DFT results

formula & symmetry & system & method & remark & result \\
\hline
LaYMn₄Si₄ & P4/mmm, no. 123 & neutral point defect Si_Mn, 30-atom supercell & r²SCAN+rVV10 & - & mean density of states in a window of roughly ±0.4 eV centred on EF 0.536 states/eV per atom; spin polarisation near the Fermi level -23.46 %; net magnetic moment of the simulation cell (spin only) 25.22 μB; maximum site-projected spin moment 2.963 μB \\
YPtAu₂ & I4̄m2, no. 119 & neutral point defect Ptᵢ, 36-atom supercell & r2SCAN & - & mean density of states in a window of roughly ±0.4 eV centred on EF 0.352 states/eV per atom \\
ScCu₆Si₂ & P4/mmm, no. 123 & point defect Hf_Sc, substitution level 1/4 & HSE06 & - & mean density of states in a window of roughly ±0.4 eV centred on EF 0.268 states/eV per atom \\
ordered V₃Te₀.₅Se₁.₅ & Amm2, no. 38 & - & rev-vdW-DF2 & doubtful: it relaxed to a cell whose proportions differ from the given one's by over 8% & mean density of states in a window of roughly ±0.4 eV centred on EF 0.773 states/eV per atom; excess enthalpy over a mechanical mixture of I4/mmm V₃Te₂ and I4/mmm V₃Se₂ 4.371 meV/atom \\
ordered Hf₂.₅Ti₁.₅Zn & Amm2, no. 38 & - & PBEsol & - & mean density of states in a window of roughly ±0.4 eV centred on EF 1.121 states/eV per atom; excess enthalpy over a mechanical mixture of I4/mmm Ti₄Zn and I4/mmm Hf₄Zn 23.13 meV/atom \\
Hf₄NbCN₄ & R3m, no. 160 & - & TM & - & mean density of states in a window of roughly ±0.4 eV centred on EF 0.325 states/eV per atom \\
4Hc-TaSe₂ & - & point defect Ag_Ta (site 1 of 2), substitution level 1/12 & HSE06+D3(BJ) & - & mean density of states in a window of roughly ±0.4 eV centred on EF 0.529 states/eV per atom \\
L12 Pt3Sn & Pm-3m & Be substituting for Sn, 1 in 8 & HSE06 & - & mean density of states in a window of roughly ±0.4 eV centred on EF 0.321 states/eV per atom \\
Y₂CrAgC & P4/mmm, no. 123 & point defect Mg_Ag, substitution level 1/6 & r²SCAN+rVV10 & - & mean density of states in a window of roughly ±0.4 eV centred on EF 0.405 states/eV per atom; spin polarisation near the Fermi level -6.89 %; net magnetic moment of the simulation cell (spin only) 15.08 μB; maximum site-projected spin moment 2.478 μB \\
LaZnC & C2/m, no. 12 & point defect Mg_Zn, substitution level 1/8 & PBEsol & - & mean density of states in a window of roughly ±0.4 eV centred on EF 0.682 states/eV per atom \\
ordered Hf₀.₂₅Zr₀.₇₅Co & Pmmm, no. 47 & - & r2SCAN & - & mean density of states in a window of roughly ±0.4 eV centred on EF 1.104 states/eV per atom \\
Si₃C & Cmcm, no. 63 & neutral point defect V_Si (next to 2 C), 32-atom supercell & LDA & - & mean density of states in a window of roughly ±0.4 eV centred on EF 0.220 states/eV per atom \\
HfPd₅Al & P4/mmm, no. 123 & neutral point defect Al_Pd (11-fold site), 56-atom supercell & r2SCAN & - & mean density of states in a window of roughly ±0.4 eV centred on EF 0.142 states/eV per atom \\
Fe₃CoPtNi₃ & Fmmm, no. 69 & neutral point defect Fe_Ni (site 3 of 3), 32-atom supercell & r2SCAN & - & mean density of states in a window of roughly ±0.4 eV centred on EF 0.652 states/eV per atom; spin polarisation near the Fermi level -61.71 %; net magnetic moment of the simulation cell (spin only) 55.97 μB; maximum site-projected spin moment 3.172 μB \\
Sr₂Ni & P1̄, no. 2 & - & vdW-DF-cx & - & mean density of states in a window of roughly ±0.4 eV centred on EF 0.875 states/eV per atom \\
MgPt7 & Fm-3m & Pd substituting for Pt (next to 12 Pt), 1 in 28 & PBEsol & - & mean density of states in a window of roughly ±0.4 eV centred on EF 1.018 states/eV per atom \\
Zr₃MnIn₆ & Pm, no. 6 & - & PBEsol & - & mean density of states in a window of roughly ±0.4 eV centred on EF 0.523 states/eV per atom; spin polarisation near the Fermi level -10.79 %; maximum site-projected spin moment 3.490 μB; excess enthalpy over a mechanical mixture of P4/m Mn₂In₃ and P4/m Zr₂In₃ 3.127 meV/atom \\
Ti₃Se₄ & P6₃/m, no. 176 & point defect Ga_Ti, 8.33% Ga doping & MS1 & - & mean density of states in a window of roughly ±0.4 eV centred on EF 0.615 states/eV per atom \\
Sc2CoSi2 & C2/m & Bi substituting for Si (next to 1 Co, 7 Sc and 1 Si), 25% Bi & mBEEF & - & mean density of states in a window of roughly ±0.4 eV centred on EF 0.598 states/eV per atom \\
TaMoSiC3 & P3m1 & N substituting for C (next to 3 Mo and 1 Ta), 1 in 12 & HSE06 & doubtful: the average over energy may be far from the value at the Fermi level itself, and can even change the other way & mean density of states in a window of roughly ±0.4 eV centred on EF 0.271 states/eV per atom \\
TiCo₂Ni₃Al₄ & P4mm, no. 99 & - & r2SCAN & - & mean density of states in a window of roughly ±0.4 eV centred on EF 0.625 states/eV per atom \\
ZrSnS2Te2 & C2/m & - & vdW-DF-C09 & - & mean density of states in a window of roughly ±0.4 eV centred on EF 0.257 states/eV per atom \\
Ti₄AgIn₃ & Fmmm, no. 69 & - & HISS & - & mean density of states in a window of roughly ±0.4 eV centred on EF 0.615 states/eV per atom \\
ScTi5N6 & C2/m & neutral N vacancy (site 1 of 2), 36-atom cell & LDA & - & mean density of states in a window of roughly ±0.4 eV centred on EF 0.398 states/eV per atom \\